formula & case & theory & remark & result \\
\hline
glassy InGaZnO$_{4}$ & O atom (neighbours Ga at 1.88 Å (which has 5 O), Zn at 2.10 Å (5 O), In at 2.14 Å (5 O), In at 2.35 Å (5 O); 2.62 Å from the defect) at an O vacancy (charge 0; the missing O was bonded to 3 In and 1 Zn; nearest metals Zn at 1.6 Å, In at 2.0 Å, In at 2.3 Å, In at 2.5 Å and Zn at 3.0 Å), 1 eV broadening, energies calibrated against the measured ZnO peak & LAK with a full core hole on r2SCAN geometries & such values missed their lab check; a learned potential made the glass & onset of the O K-edge absorption (where the cross-section reaches 0.25 Mb) 531.29 eV; centroid of the O K-edge absorption (over 528 to 548 eV) 538.59 eV; peak energy of the O K-edge absorption (1st of 3 peaks) 534.5 eV; peak energy of the O K-edge absorption (2nd of 3 peaks) 540.5 eV; peak energy of the O K-edge absorption (3rd of 3 peaks) 544.8 eV \\
α-cristobalite SiO$_{2}$(101) surface with a single-silanol density of 4.9 nm⁻² & reaction O-SiMe3* + H → O-SiMe2* + CH4 (ligand's removal by a hydrogen atom; following O-H* + SiMe3(NMe2) → O-SiMe3* + HNMe2; the grafted Si is bonded to one O of the surface), 1.63 nm² surface cell & RPBE//r2SCAN+rVV10 & not checked against measurements; a lower path may exist & activation barrier (from the adsorbed state) 0.86 eV; transition-state energy (relative to the separated reactants) 0.87 eV; reverse barrier (from the adsorbed products) 1.73 eV \\